{"formula": "Ba2LaRuO6", "sg": "P-1", "case": "neutral vacant barium site (Va_Ba), supercell of 30 atoms", "xc": "PBEsol+DMFT", "remark": "not the ground state", "largest lasting moment of a d shell in the paramagnet [μB]": 2.234, "largest instantaneous moment of a d shell [μB]": 2.587}
{"formula": "Ti2MoMn3 (110)", "sg": "P4/mmm", "case": "d_slab = 4.2 Å", "xc": "PBEsol+DMFT", "largest lasting moment of a d shell in the paramagnet [μB]": 1.474, "largest instantaneous moment of a d shell [μB]": 2.430, "mass enhancement of the quasiparticles": 2.036}
{"formula": "Mn2CoAl", "sg": "F-43m", "case": "lithium dopant on an aluminum site (Li_Al), 1 of 8 replaced", "xc": "PBEsol+DMFT", "largest lasting moment of a d shell in the paramagnet [μB]": 3.458, "largest instantaneous moment of a d shell [μB]": 3.637}
{"formula": "NiAs-type CoSb", "xc": "PBEsol+DMFT", "largest lasting moment of a d shell in the paramagnet [μB]": 0.144, "largest instantaneous moment of a d shell [μB]": 1.354, "mass enhancement of the quasiparticles": 1.354}
{"formula": "VIr3 (0001)", "sg": "P63/mmc", "case": "d_slab = 4.3 Å", "xc": "PBEsol+DMFT", "largest lasting moment of a d shell in the paramagnet [μB]": 0.259, "largest instantaneous moment of a d shell [μB]": 1.870, "mass enhancement of the quasiparticles": 1.100}
{"formula": "HfVS2Te2", "sg": "P2/m", "case": "antimony dopant on a tellurium site (Sb_Te), 1 of 8 replaced", "xc": "PBEsol+DMFT", "largest lasting moment of a d shell in the paramagnet [μB]": 1.576, "largest instantaneous moment of a d shell [μB]": 2.239}
{"formula": "BaRhSbO6", "sg": "P312", "xc": "PBEsol+DMFT", "largest lasting moment of a d shell in the paramagnet [μB]": 1.334, "largest instantaneous moment of a d shell [μB]": 1.845}
{"formula": "Mo4AlGeC2", "sg": "P-6m2", "xc": "PBEsol+DMFT", "largest lasting moment of a d shell in the paramagnet [μB]": 0.105, "largest instantaneous moment of a d shell [μB]": 1.745}